Computed values

NH2/H-terminated Si(100)-(2×1) (one of each per dimer, all NH2 on the same side of the dimer row), reaction NH2* + aniline → NHPh* + NH3 (surface group's replacement), slab area 1.18 nm² per cell by RPBE//r2SCAN+rVV10 (remark: not checked against measurements) → reactant adsorption energy (negative if bound) 0.11 eV, overall reaction energy ΔE (isolated reactants → isolated products) 0.24 eV, final-state energy with the by-product desorbed, referenced to the isolated reactants (best site found) 0.16 eV, reaction energy ΔEr before product desorption, referenced to the separated reactants 0.47 eV, energy change on desorption of the product molecule (adsorbed → gas) -0.23 eV
α-cristobalite SiO2(101) terminated by 4.9 non-geminal single silanol groups per nm², reaction O-SiCl3* + H2O → O-SiCl2(OH)* + HCl (co-reactant's ligand exchange; following O-H* + SiCl4 → O-SiCl3* + HCl; the grafted Si is bonded to one O of the surface), periodic surface cell, 1.63 nm² by ωB97M-V//r2SCAN+rVV10 (remark: not checked against measurements) → adsorption energy before reaction (negative if bound) -0.67 eV, reaction energy ΔE, separated reactants → separated products -0.32 eV, best-site reaction energy including product desorption, from separated reactants to separated products (best of the sites found) -0.46 eV, energy of the adsorbed products relative to the separated reactants, before desorption -0.78 eV, energy needed to release the adsorbed product into the gas phase 0.46 eV